First-principles data

ZnEt2 adsorbed on fluorinated α-Al2O3(1-102), with 8.2 terminal F and 8.2 bridging F per nm², adsorbed as the whole molecule, 0.82 per square nanometre by r2SCAN+rVV10 (remark: the surface is metastable, as it has a lower form; at best metastable, as a reacted form is lower in r2SCAN+rVV10) → shortest nonbonded distance from adsorbate Zn to surface F 2.71 Å